{"compound": "clean Ru(0001)", "system": "reaction Hf(OtBu)4 → Hf(OtBu)3* + OtBu* (Hf(OtBu)4 = tetrakis(tert-butoxo)hafnium) at a full inhibitor layer of bis(dimethylamino)dimethylsilane (bound by SiMe2(NMe2)2 → SiC6H17N2* + ½ H2; 1.9 per nm²), less one molecule per cell,, 1.57 nm² supercell", "method": "r2SCAN+rVV10", "remark": "not checked against measurements; a product has no bond to the surface, and might desorb", "reaction energy from the separated reactants to the adsorbed products [eV]": 0.65}
{"compound": "breakdown of CC(C)O already adsorbed on molybdenum (321) into CCO* and adsorbed C", "method": "rev-vdW-DF2", "remark": "not checked against measurements", "reaction energy with each species adsorbed separately [eV]": -0.25}